First-principles data

| Crystal | System | Method | Remark | Quadrupole coupling C_Q of ¹¹⁵In [MHz] |
|---|---|---|---|---|
| low-density non-crystalline InGaZnO<sub>4</sub> (mass density 5.53 g/cm³) | In atom (bonded to 6 O at 2.14 to 2.34 Å), pristine structure from quench run 1 | r2SCAN with semicore states | such values missed their lab check, which had only other elements; a learned potential made the glass | -180 |